[r2SCAN] monoclinic Ga2O3, O_i-Ge_Ga pair, charge -1, on the Ga site with 4 O at 1.84 to 1.87 Å, atom: O with 1 Ge at 1.81 Å, 2 Ga at 1.92 to 2.04 Å and 2 O at 2.30 to 2.33 Å, part of the defect: ground-state partial charge on oxygen from Bader analysis = -1.31 e
[r2SCAN on r2SCAN+rVV10 geometries] amorphous InGaZnO4 with 6.9 OH per nm², surface O atom (bonded to H and Ga, and to Si of the adsorbate; 1.4 Å below the adsorbate-free surface's top heavy atom) beside intact adsorbed SiH3(NMe2), coverage 0.86 per nm² (remark: one small patch, and a learned potential made the glass; the surface is metastable, as it has a lower form; partly dissociated, with a bond stretched by over 18%): initial-state Bader charge of O (no core hole) = -1.44 e, atoms-in-molecules (AIM) charge on O with the core vacancy present and its charge counted = -0.96 e
[r2SCAN] monoclinic HfO2, H_i-Si_Hf pair, charge +1: QTAIM charge of a single O atom 1.2 Å away from the defect centre = -1.51 e, QTAIM charge of a single O atom 1.9 Å away from the defect centre = -1.39 e, O Bader charge (mean of 2 atoms, 2.2 Å from defect centre) = -1.50 e, QTAIM charge of a single O atom 2.5 Å away from the defect centre = -1.29 e, QTAIM charge of a single O atom 2.6 Å away from the defect centre = -1.47 e, QTAIM charge of a single O atom 2.7 Å away from the defect centre = -1.30 e
[r2SCAN on r2SCAN+rVV10 geometries] a-SiO2 (4.1 OH/nm²), O atom (in C4H11O2Si; bonded to H and Si; accepting an H bond from O, donating an H bond to O) of the adsorbed product of the step O-Si(nPr)(OMe)2* + H2O → O-Si(nPr)(OH)(OMe)* + MeOH (earlier: Si(nPr)(OMe)3 binds at O-H and loses OMe as MeOH), coverage 0.69 per nm² (remark: one small patch, and a learned potential made the glass; the surface is metastable, as it has a lower form; the product may have lower forms): initial-state Bader charge of O (no core hole) = -1.50 e, atoms-in-molecules (AIM) charge on O with the core vacancy present and its charge counted = -0.91 e, number of electrons gained by the adsorbate on core-hole formation from Bader analysis, which overestimates the charge transfer = 0.15